Calculated properties

1. the Σ7 (21-30)[0001] symmetric tilt grain boundary in hcp Ru, pulled along its normal at 0 K with the lateral lattice held, 54-site bicrystal 4.3 Å across at its narrowest with boundaries 12 Å apart, 450 eV cutoff: r²SCAN (remark: not checked against measurements; usually a few % past an instability) ideal tensile strength (the highest normal stress) 30.7 GPa
2. InAlP2 (P-4m2) with Se on 3.12% of the P sites (6.8×10²⁰ cm⁻³), ordered alloy, periodic array of neutral dopants, at the undoped r2SCAN lattice, no spin-orbit coupling: HSE06 on r2SCAN geometries (remark: not checked against measurements) shift of the valence band edge on doping (aligned at the host's cores) -0.054 eV, spectral weight kept by the valence band edge 99 %, share of the valence band edge on Se 1.5 %, shift of the conduction band edge on doping (aligned at the host's cores) -0.078 eV, spectral weight kept by the conduction band edge 95 %, share of the conduction band edge on Se 2.3 %
3. amorphous indium gallium zinc oxide with an atomic ratio of In:Ga:Zn = 2:3:1, O atom (bonded to 3 Ga; 2.64 Å from the defect) at an O vacancy with one H 3.0 Å away (charge -1; as H on metal; the missing O was bonded to 2 Ga and 1 Zn; the metals nearest to the vacant site are Zn at 1.8 Å, In at 2.0 Å, In at 2.5 Å, Ga at 3.3 Å and Ga at 3.5 Å): r²SCAN (remark: such values missed their lab check; a learned potential made the glass; metals trap two of the electrons, and in HSE06 such forms are almost never as stable as charge +1; includes a lasting rearrangement of the glass) quadrupole coupling C_Q of ¹⁷O 6.10 MHz, field-gradient asymmetry η 0.28
4. outward migration of chlorine at the Si/Ti-terminated (0001) surface of Ti₅Si₃, 2.1 Cl atoms/nm², from its most stable site 2.15 to 4.3 Å deep to that up to 2.15 Å deep: r2SCAN+rVV10 on rescaled rev-vdW-DF2 geometries (remark: not checked against measurements; the slab may have a lower magnetic state) overall barrier (without zero-point energy) 3.47 eV
5. HF₂⁻-induced splitting of SiF₃-NHSi(CH₃)₃ (SiCN model cluster) at its Si–N bond under aqueous conditions, 3 further explicit waters, etchant at 1 mol/L, associative path: r2SCAN-D4/SMD//B3LYP-D4 (remark: this method missed its lab check; in ωB97M-V/SMD it lies below a neighboring minimum, so is no barrier from that side) Gibbs energy of the first transition state relative to the separated reactants (Si-F forms and H transfer, 25 °C) 25.4 kJ/mol
6. InP in F4̄3m, P knock-on, bonded to 4 In, 144-atom cell at 0 K, kicked about 3° off [110], 33° from pointing at a bonded neighbour, on a line that passes 0.2 Å from the P atom 4.2 Å ahead, one trajectory after a recoil of 17.2 eV: r²SCAN (remark: not checked against measurements) potential energy over the perfect crystal's (at the trajectory's highest frame) 13.06 eV
7. 4H-SiC in P63mc, O on C's site next to Ti on Si's site, 4H polytype, charge -1, spin 1/2, on the hexagonal site of C and the quasi-cubic site of Si, about Cs symmetry, nucleus: C with 3 Si at 1.84 to 1.86 Å and 1 Ti at 2.30 Å, 2.3 Å from the atom with the most spin: PBEsol on HSE06 geometries isotropic ¹³C hyperfine coupling a -9.61 MHz, axial ¹³C hyperfine coupling b (A∥ = a + 2b) -0.48 MHz, net spin on the atom (in its Voronoi cell) 0.008 electrons
8. bare Mo(110), band of the C-H stretch of CH2 bonded to C and three Mo (the lower in wavenumber of 2 such; one mode per cell) at the reacting site after the step Et* → CH2=CH2* + H* (earlier: Et is adsorbed alone), 1.1 nm² cell: r2SCAN+rVV10 (remark: the product may have lower forms) mean length of the stretching bonds 1.144 Å, Cartesian force constant between the bond's two atoms (along the bond) 19.0 eV/Å²
9. w-AlN, sodium atom occupying an aluminum lattice site (Na_Al), charge 0, spin 1, about Cs symmetry, nucleus: Na with 4 N at 2.15 to 2.21 Å, part of the defect, 2.21 Å from the atom with the most spin: PBEsol on HSE06 geometries quadrupole coupling eQVzz/h of ²³Na -4.05 MHz, net spin on the atom (in its Voronoi cell) 0.054 electrons
10. wurtzite GaN, silicon-zinc pair (Si_Ga–Zn_Ga), charge 0, atom: Si with 4 N at 1.74 to 1.79 Å, part of the defect: HSE06 ΔSCF on r2SCAN geometries (remark: such values missed their lab check; the frozen core may make Si's shifts 10 to 20% too large) core-level Si 2p binding-energy shift (relative to Si on Ga's site at charge +1) -0.52 eV
11. rock-salt (B1) MgO in which 2 Mg are replaced by Ge and 2 Mg are removed, per 16 formula units, lowest arrangement found, stress-free, space group P4mm, pseudocubic axes a ≤ b ≤ c, single domain at 0 K and fixed strain: r2SCAN+rVV10 with PBEsol's Born charges and ε∞ (remark: not checked against measurements; functionals disagree on whether it's polar; seems to include a switch that may be irreversible; the cell is polar, so this may be a frozen ferroelectric's response; r2SCAN+rVV10 misses the rise in permittivity seen in real (Be,Mg)O films) permittivity between fields of ±1 MV/cm (along a) 64.0, polarization induced by 1 MV/cm (along a, in the stiffer sense) 3.40 μC/cm², energy density stored at 1 MV/cm (along a, in the stiffer sense) 1.58 J/cm³, polarization induced by 1 MV/cm (along a, in the softer sense) 7.76 μC/cm², energy density stored at 1 MV/cm (along a, in the softer sense) 1.25 J/cm³
12. reaction H2O* + O* → 2 OH* on Si/Ti-terminated C54-TiSi2(131) (axes a < b < c): harmonic transition-state theory on rev-vdW-DF2 (remark: this method missed its lab check on barriers) log10 of the forward rate constant in s⁻¹ (200 °C, per site at unit coverages) 8.4, log10 of the forward rate constant in s⁻¹ (300 °C, per site at unit coverages) 9.0, log10 of the forward rate constant in s⁻¹ (400 °C, per site at unit coverages) 9.5, log10 of the backward rate constant in s⁻¹ (300 °C, per site at unit coverages) 6.9